DFT results

Experiment gives La2MnNiO6 (double perovskite) an ordered moment of 3 μB (ceramic, for Mn, neutron diffraction).
Q: What does r2SCAN+rVV10 give for double perovskite La2MnNiO6 in P2_1/c?
A: The maximum atom-resolved spin moment is 2.760 μ_B.

Q: What does r²SCAN give for a (0001)-oriented CmCl3 surface in P6_3/m (6.2 Å film)?
A: The maximum atom-resolved spin moment is 6.820 μ_B.

Task: estimate the HISS result for KNa2NiO2 in I4/mmm.
Answer: maximum atom-resolved spin moment 0.922 μ_B

Task: estimate the r²SCAN result for the point defect In_Ca (site 3 of 3) in CaSiO3-walstromite (1 in 6) (remark: doubtful).
Answer: maximum atom-resolved spin moment 0.235 μ_B

Task: estimate the TASK result for Cd2MnSbO6 in C2/m (remark: not the ground state).
Answer: maximum atom-resolved spin moment 3.881 μ_B

Task: estimate the r²SCAN result for CuFeBr2I2 in P1.
Answer: maximum atom-resolved spin moment 3.727 μ_B

Task: estimate the HSE result for Mg2Co3CuO6 in Pm (remark: not the ground state; doubtful).
Answer: maximum atom-resolved spin moment 2.725 μ_B

Q: What does HSE give for a (11-20)-oriented IrCo2NiGa4 surface in R-3m (8.2 Å film)?
A: The maximum atom-resolved spin moment is 1.806 μ_B.

Q: What does HSE give for Ba3Hf2MnO9 in P-3m1?
A: The maximum atom-resolved spin moment is 2.940 μ_B.

Task: estimate the HSE result for a (11-20)-oriented La2ZnCrO6 surface in R-3 (11.1 Å film).
Answer: maximum atom-resolved spin moment 2.540 μ_B

Q: What does HSE give for Cs2NaVI6 in P-3m1?
A: The maximum atom-resolved spin moment is 2.017 μ_B.

Task: estimate the revM06 result for the point defect Hf_Sr (8-fold site) in beta-Sr2SiO4 (1 in 8) (remark: doubtful: differences from other cells or methods may come from unequal k-meshes, smearings or other settings).
Answer: maximum atom-resolved spin moment 1.145 μ_B

Task: estimate the GGA-PBEsol result for La2NiPtO6 in C2/m (remark: not the ground state).
Answer: maximum atom-resolved spin moment 1.436 μ_B

Task: estimate the r2SCAN+rVV10 result for Rb3MnH5 in I4/mcm (remark: not the ground state).
Answer: maximum atom-resolved spin moment 3.735 μ_B

Task: estimate the HSE result for a (11-20)-oriented La2FePdO6 surface in R-3 (11.3 Å film) (remark: not the ground state).
Answer: maximum atom-resolved spin moment 3.937 μ_B

Q: What does r²SCAN give for a (11-20)-oriented FrCrSe2 surface in R-3m (3.9 Å film)?
A: The maximum atom-resolved spin moment is 3.120 μ_B.

Q: What does rVV10 give for an ultrathin sheet of Mn2NiO8 in P-3 (2 layers)?
A: The maximum atom-resolved spin moment is 1.297 μ_B.

Task: estimate the HSE result for the point defect Ir_Si in Si (1 in 54).
Answer: maximum atom-resolved spin moment 0.011 μ_B

Task: estimate the HSE result for Co2Ni3 in I4/mmm.
Answer: maximum atom-resolved spin moment 2.135 μ_B

Q: What does HSE give for BaCaMn2O5 in P4/mmm (remark: not the ground state)?
A: The maximum atom-resolved spin moment is 3.686 μ_B.

Q: What does r²SCAN give for Ba2UCuO6 in I4/m?
A: The maximum atom-resolved spin moment is 0.646 μ_B.

Task: estimate the r²SCAN result for Ba3Cr2S6 in R-3c (remark: not the ground state).
Answer: maximum atom-resolved spin moment 2.991 μ_B

Q: What does HSE give for the (11-20) surface of TaTi2O6 in P-31m (5.0 Å film)?
A: The maximum atom-resolved spin moment is 0.348 μ_B.

Q: What does GGA-PBEsol give for KGdPdO3 in C2/m?
A: The maximum atom-resolved spin moment is 6.837 μ_B.